First-principles data

At the r2SCAN ΔSCF on r2SCAN+rVV10 geometries level, a surface O atom (bonded to H and 2 Zn; accepting an H bond from O; 0.2 Å above the adsorbate-free surface's top heavy atom) beside intact adsorbed SiF4 on hydroxylated (0001) surface of wurtzite ZnO with 5.6 bridging OH groups per nm² (adsorbed at an areal density of 0.92/nm²) (remark: its lab check passed, but had no case like this; the slab has an unscreened polarization field; a bond of the surface opens) shows a core-hole screening contribution to the O 1s BE shift relative to the substrate signal of 1.09 eV.